First-principles data

| Compound | System | Method | Remark | Result |
|---|---|---|---|---|
| amorphous SiO2 with 4.1 OH per nm² | reaction [C5H9O2]* + HfCp(NMe2)3 → NMe2* + [C5H9O2]Hf(C5H5)(NMe2)2 (HfCp(NMe2)3 = (cyclopentadienyl)tris(dimethylamido)hafnium) at a full inhibitor layer of pivalic acid (bound by tBuCOOH + OH* → C5H9O2* + H2O; 2.8 per nm²), less one molecule per cell,, 1.45 nm² cell, gas at 10 Pa | transition-state theory on ωB97M-V//r²SCAN+rVV10 | not checked against measurements; from a constrained structure, not a true saddle; one patch of a glass that a learned potential made; the slab has a lower form; with estimated vibrations | lg(r_net / s⁻¹) per site, competing pathways excluded, T = 150 °C -10.6; lg(r_net / s⁻¹) per site, competing pathways excluded, T = 250 °C -9.5; lg(r_net / s⁻¹) per site, competing pathways excluded, T = 350 °C -8.7 |
| bare Ru(0001) surface | reaction HfCl4 → HfCl3* + Cl* at a full inhibitor layer of 1,2,4-triazole (bound by triazole → C2H3N3*; 3.8 per nm²), less one molecule per cell,, supercell area 1.57 nm², p_gas = 10 Pa | transition-state theory on r²SCAN+rVV10 | not checked against measurements; an unconfirmed saddle; the inhibitors move aside, over an unknown barrier; with estimated vibrations | lg(r_net / s⁻¹) per site, competing pathways excluded, T = 150 °C 4.1; lg(r_net / s⁻¹) per site, competing pathways excluded, T = 250 °C 3.9; lg(r_net / s⁻¹) per site, competing pathways excluded, T = 350 °C 3.6 |
| bare TiN(100) slab | reaction Mo(cht)(CO)3 → C10H7MoO3* + H* (by C-H scission, on the surface's metal atoms; Mo(cht)(CO)3 = tricarbonyl(cycloheptatriene)molybdenum) at a full inhibitor layer of butanal (bound by butanal → C4H7O* + ½ H2; 5.6 per nm²), supercell area 1.78 nm², p_gas = 10 Pa | transition-state theory on rev-vdW-DF2//r²SCAN+rVV10 | not checked against measurements; a higher saddle may lie on the way; a product has no bond to the surface, and might desorb; its electronic state is in doubt; with estimated vibrations | lg(r_net / s⁻¹) per site, competing pathways excluded, T = 150 °C -45.7; lg(r_net / s⁻¹) per site, competing pathways excluded, T = 250 °C -37.6; lg(r_net / s⁻¹) per site, competing pathways excluded, T = 350 °C -32.0 |
| amorphous Si3N4 with 4.3 NH2 and 4.3 NH per nm² | reaction N-H* + HfCl4 → N-HfCl3* + HCl at a full inhibitor layer of butanoic acid (bound by nPrCOOH + NH2* → C4H7O2* + NH3; 4.3 per nm²), less one molecule per cell,, 1.16 nm² cell, gas at 10 Pa | transition-state theory on r²SCAN+rVV10 | not checked against measurements; its edge-sharing tetrahedra may be unusually reactive; one patch of a glass that a learned potential made; the slab has a lower form; with estimated vibrations | lg(r_net / s⁻¹) per site, competing pathways excluded, T = 150 °C -6.3; lg(r_net / s⁻¹) per site, competing pathways excluded, T = 250 °C -2.6; lg(r_net / s⁻¹) per site, competing pathways excluded, T = 350 °C -1.5 |
| bare W(110) surface | reaction MoCl5 → MoCl4* + Cl* at a full inhibitor layer of methanethiol (bound by MeSH → CH3S* + ½ H2; 8.1 per nm²), less one molecule per cell,, supercell area 1.48 nm², p_gas = 10 Pa | transition-state theory on optB88-vdW//r²SCAN+rVV10 | not checked against measurements; a product has no bond to the surface, and might desorb; each molecule is taken to wait as the bound ion; the adsorbed precursor is ionized, so this holds only at about one per cell; the product can fall back, so it assumes a further step that takes 1 s; the reference layer relaxed to a lower form; with estimated vibrations | lg(r_net / s⁻¹) per site, competing pathways excluded, T = 250 °C -8.4; lg(r_net / s⁻¹) per site, competing pathways excluded, T = 400 °C -6.7; lg(r_net / s⁻¹) per site, competing pathways excluded, T = 550 °C -6.1 |
| a-Al2O3 (7.2 OH/nm²) | reaction CHO2* + H* → HCOOH at a full inhibitor layer of HCOOH (bound by HCOOH + OH* → CHO2* + H2O; 4.5 per nm²), 1.11 nm² supercell | transition-state theory on r²SCAN+rVV10 | this method missed its lab check on layers' densities and losses; one patch of a glass that a learned potential made; other bonds change too; the loss may only thin the layer; the slab has a lower form | lg(r_net / s⁻¹) per site, competing pathways excluded, T = 150 °C 0.1; lg(r_net / s⁻¹) per site, competing pathways excluded, T = 250 °C 3.0; lg(r_net / s⁻¹) per site, competing pathways excluded, T = 350 °C 4.8; lg(r_net / s⁻¹) per site, competing pathways excluded, T = 450 °C 6.0 |
| unpassivated a-HfO2 slab without adsorbates | reaction HfCl4 → HfCl3* + Cl* at a full inhibitor layer of (dimethylamino)trimethylsilane (bound by SiMe3(NMe2) → SiC3H9* + C2H6N*; 0.8 per nm²), supercell area 1.19 nm², p_gas = 10 Pa | transition-state theory on HSE06-D3(BJ)//r²SCAN+rVV10 | not checked against measurements; from a constrained structure, not a true saddle; one patch of a glass that a learned potential made; the product can fall back, so it assumes a further step that takes 1 s; with estimated vibrations | lg(r_net / s⁻¹) per site, competing pathways excluded, T = 150 °C 2.8; lg(r_net / s⁻¹) per site, competing pathways excluded, T = 250 °C 2.3; lg(r_net / s⁻¹) per site, competing pathways excluded, T = 350 °C 1.9 |
| bare Mo(110) surface | reaction MoOF4 → MoOF3* + F* at a full inhibitor layer of acetylacetone (enol) (bound by Hacac → C5H7O2* + ½ H2; 3.3 per nm²), less one molecule per cell,, supercell area 1.54 nm², p_gas = 10 Pa | transition-state theory on optB88-vdW//r²SCAN+rVV10 | not checked against measurements; an upper limit; its electronic state is in doubt; with estimated vibrations | lg(r_net / s⁻¹) per site, competing pathways excluded, T = 250 °C 4.2; lg(r_net / s⁻¹) per site, competing pathways excluded, T = 400 °C 4.2; lg(r_net / s⁻¹) per site, competing pathways excluded, T = 550 °C 3.1 |
| bare Cu(111) surface | reaction Hf(NMe2)4 → Hf(NMe2)3* + NMe2* (Hf(NMe2)4 = tetrakis(dimethylamido)hafnium) at a full inhibitor layer of 1,3-dimethylimidazol-2-ylidene (bound by IMe → C5H7N2* + ½ H2; 3.4 per nm²), supercell area 1.48 nm², p_gas = 10 Pa | transition-state theory on r²SCAN+rVV10 | not checked against measurements; from a constrained structure, not a true saddle; the final products' energy is unknown; the inhibitors move aside, over an unknown barrier; with estimated vibrations | lg(r_net / s⁻¹) per site, competing pathways excluded, T = 150 °C -41.7; lg(r_net / s⁻¹) per site, competing pathways excluded, T = 250 °C -34.7; lg(r_net / s⁻¹) per site, competing pathways excluded, T = 350 °C -30.0 |